Within r²SCAN, a Ga dangling bond (backed by three N) near the interface of SiO2 on the polar faces of GaN (0.7 Å into the GaN from interface 1, the Ga face, (0001), of GaN against SiO2, total charge 0, reaction: among the atoms of Ga• + H2S, a step that breaks Ga-O, Ga-O and S-H and forms Ga-H and Ga-S) (remark: one path at one site in one model; a more direct path may be much lower; the top is that of the reactants' approach, before the bond breaks; not checked against measurements) is found to have a saddle-point energy relative to the neutral dangling bond and H2S at infinite separation of 1.19 eV.